Simulation summary

- Fm-3m Pt(100) on Fm-3m TbAs(100): r2SCAN+rVV10 work of interfacial separation 3.12 J/m2, shortest interfacial contact distance 2.42 Å, work function difference (Pt minus TbAs) 1.87 eV